Calculations on tetragonal ordered Hf0.25Zr0.75O2 [No. 115] ((001) in-plane biaxial strain of -1.5%) with HSE06@PBE yield a computed minimum direct band gap of 6.264 eV. With DFT-PBEsol, we obtain for a sheet of ordered SiAs0.5P0.5 (under an in-plane biaxial strain of -2%) an ionisation energy of 5.5 eV. With GFN1-xTB (tight binding), we obtain for monoclinic ordered GaP0.4As0.6 [No. 8] (uniaxial strain ε = +4.5% along [100]) a V/N of 24 Å³/atom. With optB86b-vdW, we obtain for hexagonal GeNb6Pb [No. 187] a N(E) within ~0.2 eV of EF of 1.090 states/eV per atom.